Calculated properties

amorphous oxide with a metal composition of In:Ga:Zn = 5:1:6, O atom (bonded to 1 In and 3 Zn; 2.54 Å from the defect) at interstitial H (charge -1; as a hydroxyl; nearest metals Zn at 2.3 Å, Zn at 2.4 Å, Zn at 2.5 Å, In at 2.5 Å and Zn at 2.8 Å)
functional: HSE06 on r²SCAN geometries
remark: such values missed their lab check; a learned potential made the glass; it may ionize in a larger cell; metals trap two of the electrons, and in HSE06 such forms are almost never as stable as charge +1
quadrupole coupling C_Q of ¹⁷O: -1.86 MHz

amorphous gallium-zinc oxide (1:5 Ga:Zn), O atom (bonded to 4 Zn; 3.28 Å from the defect) at an O vacancy (charge +2; the missing O was bonded to 1 Ga and 3 Zn; nearest metals Ga at 2.0 Å, Zn at 2.1 Å, Zn at 2.6 Å, Zn at 2.7 Å and Ga at 3.2 Å)
functional: HSE06 on r²SCAN geometries
remark: such values missed their lab check; a learned potential made the glass
quadrupole coupling C_Q of ¹⁷O: -2.30 MHz

amorphous indium-zinc oxide (1:5 In:Zn), O atom (bonded to 4 Zn; 2.97 Å from the defect) (the lower in coupling of 2 such) at an O vacancy holding one H (charge +1; as H on metal; the missing O was bonded to 4 Zn; nearest metals Zn at 1.9 Å, Zn at 2.0 Å, Zn at 2.0 Å, Zn at 2.6 Å and In at 3.0 Å)
functional: r2SCAN
remark: such values missed their lab check; a learned potential made the glass; the sign means little, as η is near 1
quadrupole coupling C_Q of ¹⁷O: -1.50 MHz
field-gradient asymmetry η: 0.91

amorphous In-Ga oxide (In:Ga = 1:1), O atom (bonded to 4 In; to 2 In and 1 Ga without the defect; 3.09 Å from the defect) at an O vacancy holding one H (charge -1; as H on metal; the missing O was bonded to 1 In and 2 Ga; nearest metals Ga at 2.0 Å, Ga at 2.2 Å, In at 2.3 Å, In at 2.8 Å and In at 3.5 Å)
functional: LAK on r²SCAN geometries
remark: such values missed their lab check; a learned potential made the glass; metals trap two of the electrons, and in HSE06 such forms are almost never as stable as charge +1; includes a lasting rearrangement of the glass
quadrupole coupling C_Q of ¹⁷O: -2.69 MHz

amorphous oxide with a metal composition of In:Ga:Zn = 2:3:1, O atom (bonded to 1 In and 2 Ga at 1.86 to 2.25 Å), undefected host, quenched structure no. 7
functional: r2SCAN
remark: such values missed their lab check; a learned potential made the glass; the sign means little, as η is near 1
quadrupole coupling C_Q of ¹⁷O: 4.35 MHz
field-gradient asymmetry η: 0.98

amorphous oxide with a metal composition of In:Ga:Zn = 1:3:2, O atom (bonded to 2 Ga and 2 Zn; 3.34 Å from the defect) at an O vacancy with one H 3.8 Å away (charge -1; as H on metal; the missing O was bonded to 3 Ga; the metals nearest to the vacant site are Ga at 1.4 Å, In at 2.1 Å, Zn at 2.4 Å, Ga at 3.3 Å and Ga at 3.4 Å)
functional: HSE06 on r²SCAN geometries
remark: such values missed their lab check; a learned potential made the glass; metals trap two of the electrons, and in HSE06 such forms are almost never as stable as charge +1
quadrupole coupling C_Q of ¹⁷O: 3.42 MHz

amorphous phase of InGaZnO₄ (3 K/ps quench), O atom (bonded to 2 In and 1 Ga; 2.90 Å from the defect) at an O vacancy holding two H (charge +2; as one H on metal and a hydroxyl; the missing O was bonded to 2 In and 2 Zn; nearest metals In at 2.1 Å, In at 2.1 Å, Zn at 2.2 Å, Zn at 2.5 Å and Ga at 3.4 Å)
functional: r2SCAN
remark: such values missed their lab check; a learned potential made the glass
quadrupole coupling C_Q of ¹⁷O: 5.11 MHz
field-gradient asymmetry η: 0.10

amorphous In-Zn oxide (In:Zn = 1:2), O atom (bonded to 3 In and 1 Zn; 3.52 Å from the defect) at interstitial H (charge +1; as a hydroxyl; nearest metals Zn at 2.3 Å, In at 2.5 Å, In at 2.6 Å, In at 2.8 Å and In at 2.9 Å)
functional: HSE06 on r²SCAN geometries
remark: such values missed their lab check; a learned potential made the glass; the sign means little, as η is near 1
quadrupole coupling C_Q of ¹⁷O: 1.99 MHz

amorphous indium-gallium oxide (1:2 In:Ga), O atom (of a hydroxyl; neighbours Ga at 1.96 Å (which has 5 O), In at 2.18 Å (6 O), In at 2.60 Å (4 O); H at 0.979 Å; 0.98 Å from the defect) at interstitial H (charge -1; as a hydroxyl; nearest metals Ga at 2.5 Å, In at 2.7 Å, Ga at 3.1 Å, In at 3.2 Å and Ga at 3.2 Å)
functional: LAK on r²SCAN geometries
remark: such values missed their lab check; a learned potential made the glass; the structure isn't a minimum in HSE06; metals trap two of the electrons, and in HSE06 such forms are almost never as stable as charge +1; includes a lasting rearrangement of the glass
quadrupole coupling C_Q of ¹⁷O: -6.29 MHz
field-gradient asymmetry η: 0.77

amorphous oxide with a metal composition of In:Ga:Zn = 4:1:1, O atom (bonded to 1 In and 3 Zn; 3.80 Å from the defect) at interstitial H (charge -1; as a hydroxyl; nearest metals Zn at 2.5 Å, In at 2.5 Å, In at 2.7 Å, In at 2.8 Å and In at 3.0 Å)
functional: r2SCAN
remark: such values missed their lab check; a learned potential made the glass; metals trap two of the electrons, and in HSE06 such forms are almost never as stable as charge +1; includes a lasting rearrangement of the glass
quadrupole coupling C_Q of ¹⁷O: -2.27 MHz
field-gradient asymmetry η: 0.54

amorphous In2O3, O atom (bonded to 4 In at 2.06 to 2.37 Å), defect-free, quenched sample 6
functional: r2SCAN
remark: such values missed their lab check; a learned potential made the glass
quadrupole coupling C_Q of ¹⁷O: 2.14 MHz
field-gradient asymmetry η: 0.69

amorphous indium-gallium oxide (2:1 In:Ga), O atom (bonded to 3 In and 1 Ga at 1.94 to 2.34 Å), undefected host, quenched structure no. 8
functional: HSE06 on r²SCAN geometries
remark: such values missed their lab check; a learned potential made the glass
quadrupole coupling C_Q of ¹⁷O: -2.55 MHz